Calculated properties

Mg2 S1 Se1(11-20) surface in #166, film thickness 3.8 Å
functional: DFT-PBEsol
mean distance to the nearest neighbour: 2.416 Å
distance between the film's outermost nuclei: 2.451 Å
shortest distance between two atoms: 2.386 Å

MnP-type NiSi in Pnma, (100) surface, 10.3 Å film
functional: DFT-PBE
mean distance to the nearest neighbour: 2.285 Å
distance between the film's outermost nuclei: 9.349 Å
shortest distance between two atoms: 2.246 Å

Al1 Ga3 Sb4(010) surface in #8, film thickness 8.7 Å
functional: DFT-PBEsol
mean distance to the nearest neighbour: 2.645 Å
distance between the film's outermost nuclei: 7.182 Å
shortest distance between two atoms: 2.628 Å

Zr3PtSe8, sheet
functional: DFT-PBEsol
mean distance to the nearest neighbour: 2.595 Å
height between the outermost atoms: 3.197 Å
lattice constant a: 7.335 Å
mean distance from Pt to its 6 nearest neighbours: 2.553 Å
mean distance from Zr to its 6 nearest neighbours: 2.677 Å

Al1 As3 In2(100) surface in #119, film thickness 8.5 Å
functional: DFT-PBE
mean distance to the nearest neighbour: 2.568 Å
distance between the film's outermost nuclei: 7.014 Å
shortest distance between two atoms: 2.455 Å

Mn2 Ni1 Pd1, (110)-oriented film, around 8 Å in thickness, indices relative to the ordered structure's axes, outermost Mn exchanged for Co
functional: DFT-PBEsol
mean distance to the nearest neighbour: 2.419 Å
height between the outermost atoms: 6.190 Å
distance from a replaced site to the nearest atom of the rest of the film: 2.330 Å

wurtzite InN in P63mc, (11-20) surface, 7.0 Å film
functional: DFT (LDA)
mean distance to the nearest neighbour: 2.073 Å
distance between the film's outermost nuclei: 5.305 Å
shortest distance between two atoms: 2.037 Å

yttrium orthoaluminate(11-20) surface in #167, film thickness 8.0 Å
functional: DFT-PBE
mean distance to the nearest neighbour: 1.948 Å
distance between the film's outermost nuclei: 7.211 Å
shortest distance between two atoms: 1.839 Å

fluorite-type cobalt disilicide(311) surface in #225, film thickness 8.0 Å
functional: DFT-PBEsol
mean distance to the nearest neighbour: 2.277 Å
distance between the film's outermost nuclei: 7.041 Å
shortest distance between two atoms: 2.259 Å

Ni1 Pd1(10-10) surface in #164, film thickness 7.0 Å
functional: DFT-PBE
mean distance to the nearest neighbour: 2.490 Å
distance between the film's outermost nuclei: 5.499 Å
shortest distance between two atoms: 2.394 Å

P3 Re1(001) surface in #62, film thickness 12.9 Å
functional: DFT-PBE
mean distance to the nearest neighbour: 2.271 Å
distance between the film's outermost nuclei: 12.10 Å
shortest distance between two atoms: 2.171 Å

cubic boron arsenide(110) surface in #216, film thickness 5.1 Å
functional: DFT-PBE
mean distance to the nearest neighbour: 2.054 Å
distance between the film's outermost nuclei: 3.804 Å
shortest distance between two atoms: 2.041 Å

Ag2 Sn2 Sr1(100) surface in #139, film thickness 4.6 Å
functional: DFT (LDA)
mean distance to the nearest neighbour: 2.807 Å
distance between the film's outermost nuclei: 2.976 Å
shortest distance between two atoms: 2.720 Å

CrMo3C2N2 in P-6m2, (11-20) surface, 5.6 Å film
functional: DFT-PBEsol
remark: doubtful
mean distance to the nearest neighbour: 2.002 Å
distance between the film's outermost nuclei: 4.153 Å
shortest distance between two atoms: 1.871 Å

theta-aluminum oxide(100) surface in #12, film thickness 17.4 Å
functional: DFT-r2SCAN
mean distance to the nearest neighbour: 1.783 Å
distance between the film's outermost nuclei: 15.33 Å
shortest distance between two atoms: 1.744 Å

YNi2Si2 in I4/mmm, (100) surface, 5.9 Å film
functional: DFT-PBEsol
mean distance to the nearest neighbour: 2.369 Å
distance between the film's outermost nuclei: 4.129 Å
shortest distance between two atoms: 2.190 Å

rutile germania(100) surface in #136, film thickness 4.5 Å
functional: DFT-PBE
mean distance to the nearest neighbour: 1.837 Å
distance between the film's outermost nuclei: 4.169 Å
shortest distance between two atoms: 1.835 Å

CaZrSb2 in R-3m, (11-20) surface, 8.4 Å film
functional: DFT-PBE
mean distance to the nearest neighbour: 2.911 Å
distance between the film's outermost nuclei: 6.828 Å
shortest distance between two atoms: 2.793 Å

As3 Bi2 Br3 In2 in #8, 2D sheet, 3 ML
functional: PBE+D3(BJ)
mean distance to the nearest neighbour: 2.744 Å
height between the outermost atoms: 26.95 Å
mean spacing of the layers: 9.872 Å

SiO2 in I-4, (110) surface, 18.8 Å film
functional: DFT-PBE
mean distance to the nearest neighbour: 1.622 Å
distance between the film's outermost nuclei: 18.18 Å
shortest distance between two atoms: 1.533 Å

C2 Ge1 Si3(100) surface in #44, film thickness 9.4 Å
functional: DFT-PBEsol
mean distance to the nearest neighbour: 1.957 Å
distance between the film's outermost nuclei: 9.356 Å
shortest distance between two atoms: 1.802 Å

Ge2 Hf1 Pt1(100) surface in #31, film thickness 5.8 Å
functional: DFT-PBE
mean distance to the nearest neighbour: 2.611 Å
distance between the film's outermost nuclei: 4.538 Å
shortest distance between two atoms: 2.431 Å

Co1 Hf1 Ni1 Si2(100) surface in #119, film thickness 5.5 Å
functional: DFT-PBEsol
mean distance to the nearest neighbour: 2.310 Å
distance between the film's outermost nuclei: 4.153 Å
shortest distance between two atoms: 2.161 Å

Cr1 O4 Ti1(010) surface in #65, film thickness 6.5 Å
functional: DFT-PBE
mean distance to the nearest neighbour: 1.855 Å
distance between the film's outermost nuclei: 5.878 Å
shortest distance between two atoms: 1.797 Å